Formula  System  Method  Remark  Solute segregation energy, referenced to a substitutional site in bulk Mo (negative values favour segregation) [eV]
bcc Mo Σ3 (112)[1-10] symmetric tilt grain boundary containing Ir solute  replacing Mo at the most open boundary site, coverage of one solute atom per 0.73 nm²  r2SCAN  this method missed its lab check  -0.56